Calculated properties

## a-In–Ga–Zn–O with cation ratio In:Ga:Zn = 1:4:1, Ga atom (neighbours O at 1.84, 1.86 and 1.95 Å; H at 1.56 Å; nearest metal Zn at 2.81 Å; 1.56 Å from the defect) at an O vacancy holding two H (charge 0; as two H on metals; the missing O was bonded to 1 In, 1 Ga and 1 Zn; nearest metals Ga at 1.7 Å, Zn at 2.1 Å, In at 2.3 Å, Ga at 3.3 Å and Ga at 3.7 Å)
HSE06 ΔSCF on r2SCAN geometries results
remark: not checked against measurements; a learned potential made the glass
core-level Ga 2p binding-energy shift (relative to its element's mean in the defect-free film): 0.12 eV

## Ga-Zn-O in the amorphous phase (Ga:Zn at. ratio 5:1), Ga atom (neighbours O at 1.92, 1.98, 2.00, 2.01 and 2.06 Å; H at 1.64 Å; nearest metal Ga at 2.74 Å; 1.64 Å from the defect) at interstitial H (charge -1; as H on metal; nearest metals Ga at 1.6 Å, Ga at 1.7 Å, Ga at 2.8 Å, Ga at 3.0 Å and Ga at 3.1 Å)
LAK ΔSCF on r2SCAN geometries results
remark: not checked against measurements; a learned potential made the glass; usually not the lowest form at this charge; without the cell's charged background, about 0.2 eV higher per unit of positive charge
core-level Ga 2p binding-energy shift (relative to its element's mean in the defect-free film): -0.53 eV

## amorphous In-Ga-Zn oxide (In:Ga:Zn = 5:1:6), Ga atom (neighbours O at 1.82, 1.86, 1.87 and 1.91 Å; nearest metal In at 3.00 Å), defect-free, quenched sample 7
LAK ΔSCF on r2SCAN geometries results
remark: not checked against measurements; a learned potential made the glass
core-level Ga 2p binding-energy shift (relative to its element's mean in the defect-free film): 0.21 eV

## amorphous In-Ga-Zn oxide (In:Ga:Zn = 2:1:2), Ga atom (with a share of the trapped electrons; neighbours O at 1.94, 1.96 and 1.97 Å; nearest metal Zn at 2.61 Å; 1.34 Å from the defect) at an O vacancy (charge 0; the missing O was bonded to 2 Ga and 1 Zn; nearest metals Ga at 1.3 Å, Zn at 1.9 Å, Ga at 2.7 Å, Zn at 2.8 Å and In at 3.4 Å)
r2SCAN ΔSCF results
remark: not checked against measurements; a learned potential made the glass; includes a lasting rearrangement of the glass
core-level Ga 2p binding-energy shift (relative to its element's mean in the defect-free film): -0.39 eV

## zinc-blende gallium monoarsenide, W dopant on a Ga site, charge -1, atom: Ga with 4 As at 2.45 to 2.46 Å, 4.0 Å from the defect
r2SCAN ΔSCF results
remark: such values missed their lab check, which had only other elements; one k-point can split like atoms by about 0.3 eV
core-level Ga 2p binding-energy shift (relative to the perfect crystal): -0.44 eV
initial-state part of the Ga 2p shift (relative to the perfect crystal): -0.32 eV
final-state (screening) part of the Ga 2p shift (relative to the perfect crystal): -0.12 eV

## amorphous In-Ga oxide (In:Ga = 1:5), Ga atom (with a share of the trapped electrons; neighbours O at 1.97, 2.00, 2.08 and 2.10 Å; nearest metal Ga at 2.52 Å; 1.55 Å from the defect) at an O vacancy with one H 2.2 Å away (charge -1; as H on metal; the missing O was bonded to 3 Ga; the metals nearest to the vacant site are Ga at 1.5 Å, Ga at 1.6 Å, Ga at 2.2 Å, In at 3.2 Å and Ga at 3.4 Å)
r2SCAN ΔSCF results
remark: not checked against measurements; a learned potential made the glass; metals trap two of the electrons, and in HSE06 such forms are almost never as stable as charge +1; without the cell's charged background, about 0.2 eV higher per unit of positive charge
core-level Ga 2p binding-energy shift (relative to its element's mean in the defect-free film): -0.22 eV

## a-In–Ga–Zn–O with cation ratio In:Ga:Zn = 1:3:2, metal with a share of the trapped electrons at an O vacancy holding one H (charge -1; with two electrons trapped on metals)
HSE06 ΔSCF on r2SCAN geometries results
remark: not checked against measurements; a learned potential made the glass; without the cell's charged background, about 0.2 eV higher per unit of positive charge; some sites may ionize in a larger cell; some sites aren't minima in HSE06; some sites include a lasting rearrangement of the glass; most sites are probably less stable than at charge +1
core-level Ga 2p binding-energy shift (relative to its element's mean in the defect-free film, mean over 22 sites where that is Ga): -0.56 eV
core-level Ga 2p binding-energy shift (relative to its element's mean in the defect-free film, lowest of 22 sites where that is Ga): -1.42 eV
core-level Ga 2p binding-energy shift (relative to its element's mean in the defect-free film, highest of 22 sites where that is Ga): 0.08 eV

## amorphous In-Ga-Zn oxide (In:Ga:Zn = 1:2:1), Ga atom (with a share of the trapped electrons; neighbours O at 1.87, 1.94 and 1.99 Å; nearest metal Ga at 2.57 Å; 1.54 Å from the defect) at an O vacancy (charge 0; the missing O was bonded to 1 In and 2 Ga; nearest metals Ga at 1.4 Å, Ga at 1.5 Å, In at 3.3 Å, In at 3.4 Å and Ga at 3.5 Å)
HSE06 ΔSCF on r2SCAN geometries results
remark: not checked against measurements; a learned potential made the glass; includes a lasting rearrangement of the glass
core-level Ga 2p binding-energy shift (relative to its element's mean in the defect-free film): -0.34 eV

## a-In–Ga–Zn–O with cation ratio In:Ga:Zn = 1:1:4, nearest metal to an H on metal at an O vacancy holding two H (charge 0)
r2SCAN ΔSCF results
remark: not checked against measurements; a learned potential made the glass; some sites include a lasting rearrangement of the glass
core-level Ga 2p binding-energy shift (relative to its element's mean in the defect-free film, mean over 4 sites where that is Ga): 0.18 eV
core-level Ga 2p binding-energy shift (relative to its element's mean in the defect-free film, lowest of 4 sites where that is Ga): -0.14 eV
core-level Ga 2p binding-energy shift (relative to its element's mean in the defect-free film, highest of 4 sites where that is Ga): 0.44 eV
scatter (1σ) of the core-level Ga 2p binding-energy shift (over 4 sites where that is Ga): 0.25 eV
core-level Zn 2p binding-energy shift (relative to its element's mean in the defect-free film, mean over 7 sites where that is Zn): 0.23 eV
core-level Zn 2p binding-energy shift (relative to its element's mean in the defect-free film, lowest of 7 sites where that is Zn): -0.18 eV

## a-In–Ga–Zn–O with cation ratio In:Ga:Zn = 1:3:6, Ga atom (neighbours O at 1.82, 1.83 and 1.88 Å; H at 1.61 Å; nearest metal Zn at 2.91 Å; 1.61 Å from the defect) at an O vacancy holding two H (charge 0; as two H on metals; the missing O was bonded to 1 Ga and 3 Zn; nearest metals Ga at 1.6 Å, Zn at 2.1 Å, Zn at 2.2 Å, Zn at 2.7 Å and Zn at 3.4 Å)
r2SCAN ΔSCF results
remark: not checked against measurements; a learned potential made the glass
core-level Ga 2p binding-energy shift (relative to its element's mean in the defect-free film): 0.09 eV

## Ga-Zn-O in the amorphous phase (Ga:Zn at. ratio 1:2), Ga atom (neighbours O at 1.82, 1.85 and 1.89 Å; H at 1.55 Å; nearest metal Zn at 2.97 Å; 1.55 Å from the defect) at an O vacancy holding two H (charge 0; as two H on metals; the missing O was bonded to 2 Ga and 1 Zn; nearest metals Zn at 1.7 Å, Ga at 2.3 Å, Ga at 2.3 Å, Zn at 3.4 Å and Ga at 3.4 Å)
r2SCAN ΔSCF results
remark: not checked against measurements; a learned potential made the glass
core-level Ga 2p binding-energy shift (relative to its element's mean in the defect-free film): 0.05 eV

## Si3N4/Al0.25Ga0.75N structure with polar interfaces, Ga atom (bonded to 3 N at 1.88 to 1.89 Å; 2.3 Å from the defect's centre; 1.1 Å into the Al0.25Ga0.75N from the interface at the metal face (0001) of Al0.25Ga0.75N) at an N vacancy (charge +3; 1.2 Å into the amorphous Si3N4 from the interface at the metal face (0001) of Al0.25Ga0.75N) in a stack
PBEsol ΔSCF on HSE06 geometries results
remark: atoms' shifts narrowly missed their lab check; one small model of the interface
core-level Ga 2p binding-energy shift (relative to the mean line inside the Al0.25Ga0.75N without the defect): 1.60 eV
initial-state part of the Ga 2p shift (relative to the mean line inside the Al0.25Ga0.75N without the defect): 1.71 eV
final-state (screening) part of the Ga 2p shift (relative to the mean line inside the Al0.25Ga0.75N without the defect): -0.11 eV